formula; symmetry; case; theory; remark; energy per atom referenced to the P63mc structure [meV per atom]
silicon carbide; P6_3/mmc; -; r2SCAN meta-GGA; doubtful: it includes the strain energy of another functional's geometry; 886.8
wurtzite zinc sulphide; -; initial structure: wurtzite; r2SCAN meta-GGA; -; 2.01
molybdenum mononitride; I4/mmm; -; DFT (PBEsol); doubtful: it includes the strain energy of another functional's geometry; 329.4